Calculated properties

When AlGeO3 in P-31m is calculated with r²SCAN, the cell volume per atom is 12 Å^3/atom.